Computed values

Calculations on SrPbW2S8 in I-4, no. 82 with WC (remark: doubtful: it includes the strain energy of another functional's geometry) yield an E_f of -0.77 eV/atom.